Q: What does r2SCAN+rVV10 + transition-state theory with a kT/h prefactor give for an As dangling bond (backed by one Al, one Ga and one In) near the interface of Al2O3 on As-terminated In0.5Ga0.5As(001) (1.1 Å into the In0.5Ga0.5As from interface 1, the upper As-terminated (001) face of In0.5Ga0.5As against Al2O3, total charge 0, reaction: As-H + H2O → As-OH + H2) (remark: one path at one site in one model; an end point may not be fully relaxed; may include a change elsewhere in the stack; more than one step, with one saddle converged; not checked against measurements)?
A: The lg(kf/s⁻¹), ZPE-corrected, at 125 °C is -9.3 and the lg(kf/s⁻¹), ZPE-corrected, at 400 °C is 0.0.

Q: What does RPBE + transition-state theory with a kT/h prefactor give for a Si DB backed by three Si atoms near the Si(001)/HfSiO4 interface (0.5 Å into the Si from interface 2, the lower (001) face of Si against HfSiO4, total charge 0, reaction: Si• + HCl → Si-Cl + H) (remark: one path at one site in one model; a route with other bond changes is lower; the released atom ends up bonded, not free; not checked against measurements)?
A: The lg(kf/s⁻¹), ZPE-corrected, at 125 °C is 9.2, the lg(kf/s⁻¹), ZPE-corrected, at 400 °C is 10.9, the log10 of the ZPE-corrected reverse rate constant in s⁻¹ at 125 °C is -5.3 and the log10 of the ZPE-corrected reverse rate constant in s⁻¹ at 400 °C is 2.4.

Task: estimate the HSE06 + transition-state theory with a kT/h prefactor result for an N vacancy near the interface of amorphous Al2O3 on amorphous Si3N4 (0.3 Å into the amorphous Si3N4 from interface 1, total charge +1, reaction: among the atoms of the N vacancy + H2, a step that breaks Si-Si, Al-O, Al-O and H-H and forms Si-H, Si-H, Al-O and Al-H) (remark: one path at one site in one model; a more direct path may be much lower; not checked against measurements).
Answer: lg(kf/s⁻¹), ZPE-corrected, at 125 °C 4.0, lg(kf/s⁻¹), ZPE-corrected, at 400 °C 7.9, log10 of the ZPE-corrected reverse rate constant in s⁻¹ at 125 °C -1.5 and log10 of the ZPE-corrected reverse rate constant in s⁻¹ at 400 °C 4.6

Task: estimate the r2SCAN+rVV10 + transition-state theory with a kT/h prefactor result for a Si dangling bond (backed by three Si, a centre of the Pb family) near the interface of SiO2 on Si0.75Ge0.25(110) with the in-plane lattice parameter of the Si0.75Ge0.25 fixed to that of Si (0.7 Å into the Si0.75Ge0.25 from interface 2, total charge 0, reaction: Si• + HF → Si-F + H) (remark: one path at one site in one model; the released atom ends up bonded, not free; not checked against measurements).
Answer: lg(kf/s⁻¹), ZPE-corrected, at 125 °C 3.7, lg(kf/s⁻¹), ZPE-corrected, at 400 °C 7.7, log10 of the ZPE-corrected reverse rate constant in s⁻¹ at 125 °C -1.4 and log10 of the ZPE-corrected reverse rate constant in s⁻¹ at 400 °C 4.7

Q: What does HSE06 + transition-state theory with a kT/h prefactor give for oxygen vacancy near the a-Al2O3/a-SiO2 interface (0.9 Å into the amorphous SiO2 from interface 1, total charge 0, reaction: Si-Si + HF → Si-F + H-Si) (remark: one path at one site in one model; not checked against measurements)?
A: The lg(kf/s⁻¹), ZPE-corrected, at 125 °C is -9.8, the lg(kf/s⁻¹), ZPE-corrected, at 400 °C is -0.3, the log10 of the ZPE-corrected reverse rate constant in s⁻¹ at 125 °C is -9.2 and the log10 of the ZPE-corrected reverse rate constant in s⁻¹ at 400 °C is 0.1.

Task: estimate the r2SCAN + transition-state theory with a kT/h prefactor result for an undercoordinated Si atom with three O neighbours near the interface in model 4 of SiO2 on Si(001) (3.3 Å into the amorphous SiO2 from interface 1, total charge +1, reaction: Si-H + H on an anion → bare Si + H2) (remark: one path at one site in one model; the same calculation in HSE06 missed its lab check).
Answer: lg(kf/s⁻¹), ZPE-corrected, at 125 °C 3.5 and lg(kf/s⁻¹), ZPE-corrected, at 400 °C 7.6

Task: estimate the r2SCAN + transition-state theory with a kT/h prefactor result for an O vacancy near the interface of SiO2 on the polar faces of 4H-SiC (model 3) (0.6 Å into the amorphous SiO2 from interface 2, the C face, (000-1), of 4H-SiC against SiO2, total charge 0, reaction: Si-C + HF → Si-F + H-C) (remark: one path at one site in one model; may include a change elsewhere in the stack; not checked against measurements).
Answer: lg(kf/s⁻¹), ZPE-corrected, at 125 °C -17.1, lg(kf/s⁻¹), ZPE-corrected, at 400 °C -4.6, log10 of the ZPE-corrected reverse rate constant in s⁻¹ at 125 °C -27.5 and log10 of the ZPE-corrected reverse rate constant in s⁻¹ at 400 °C -10.8

Task: estimate the RPBE + transition-state theory with a kT/h prefactor result for a Ga dangling bond back-bonded to three N atoms near the interface of SiO2 on the polar faces of GaN (0.7 Å into the GaN from interface 1, the Ga face, (0001), of GaN against SiO2, total charge 0, reaction: Ga• + NH3 → Ga-NH2 + H) (remark: one path at one site in one model; the released atom ends up bonded, not free; only one step of a longer route, starting from an intermediate; not checked against measurements).
Answer: lg(kf/s⁻¹), ZPE-corrected, at 125 °C -3.0, lg(kf/s⁻¹), ZPE-corrected, at 400 °C 3.7, log10 of the ZPE-corrected reverse rate constant in s⁻¹ at 125 °C 10.2 and log10 of the ZPE-corrected reverse rate constant in s⁻¹ at 400 °C 11.6

Q: What does r2SCAN + transition-state theory with a kT/h prefactor give for the Si dangling bond with one back bond each to Ge, O and Si near the SiO2/Si0.5Ge0.5(001) interface (Si0.5Ge0.5 strained to Si) (0.7 Å into the Si0.5Ge0.5 from interface 2, total charge -1, reaction: Si-H + H in a bond of the channel → bare Si + H2) (remark: one path at one site in one model; the bonds that change differ from those named; the same calculation in HSE06 missed its lab check)?
A: The lg(kf/s⁻¹), ZPE-corrected, at 125 °C is -0.3 and the lg(kf/s⁻¹), ZPE-corrected, at 400 °C is 5.3.

Q: What does r2SCAN + transition-state theory with a kT/h prefactor give for an unbroken Si-N bond near the Si3N4-on-Si(001) interface (1.8 Å into the amorphous Si3N4 from interface 1, total charge 0, reaction: among the atoms of Si-N + H2, a step that breaks H-H and forms Si-H, Si-H and N-H) (remark: one path at one site in one model; a more direct path may be much lower; not checked against measurements)?
A: The lg(kf/s⁻¹), ZPE-corrected, at 125 °C is -7.7, the lg(kf/s⁻¹), ZPE-corrected, at 400 °C is 1.0, the log10 of the ZPE-corrected reverse rate constant in s⁻¹ at 125 °C is 8.5 and the log10 of the ZPE-corrected reverse rate constant in s⁻¹ at 400 °C is 10.6.

Task: estimate the HISS + transition-state theory with a kT/h prefactor result for near-interfacial oxygen vacancy in the HfO2/GaN(0001) system (0.8 Å into the amorphous HfO2 from interface 1, the Ga face, (0001), of GaN against HfO2, total charge +2, reaction: H in the O vacancy + H on a nearby anion → the vacancy + H2) (remark: one path at one site in one model; may include a change elsewhere in the stack; the reactants have a lower arrangement; not checked against measurements).
Answer: lg(kf/s⁻¹), ZPE-corrected, at 125 °C -4.1 and lg(kf/s⁻¹), ZPE-corrected, at 400 °C 3.1

Q: What does HSE06 + transition-state theory with a kT/h prefactor give for an As dangling bond with two Ga and one Al back bonds near the interface between Al2O3 and As-terminated GaAs(001) (1.0 Å into the GaAs from interface 2, the lower As-terminated (001) face of GaAs against Al2O3, total charge 0, reaction: As• + NH3 → As-NH2 + H) (remark: one path at one site in one model; the released atom ends up bonded, not free; not checked against measurements)?
A: The lg(kf/s⁻¹), ZPE-corrected, at 125 °C is -3.2, the lg(kf/s⁻¹), ZPE-corrected, at 400 °C is 3.6, the log10 of the ZPE-corrected reverse rate constant in s⁻¹ at 125 °C is -5.9 and the log10 of the ZPE-corrected reverse rate constant in s⁻¹ at 400 °C is 2.0.